Computed values

Task: estimate the r²SCAN result for BeZn3Te4 [Pm].
Answer: lowest zone-center optical phonon frequency (negative if imaginary) 45.71 cm-1, orientationally averaged electronic relative permittivity ε_r,∞ 7.453 and static refractive index n(0) averaged over directions 2.730

Task: estimate the r²SCAN result for orthorhombic W₂IrRu [Cmmm, orthorhombic] (remark: without LO-TO splitting).
Answer: highest-frequency Γ mode without LO–TO splitting 208 cm-1